## (110) ZnF2 with one additional ZnF2 unit, added Zn atom (originally bonded to 5 F) carrying 2 acac (the surface has 2 F fewer), 1.65 nm² supercell
r2SCAN+rVV10 results
Bader charge on Zn: 1.45 e
summed ligand Bader charge: -1.26 e
displacement of the Zn atom away from the surface: 0.27 Å
d_min(Zn–surface): 2.04 Å
residual coordination number of the Zn atom to the surface: 2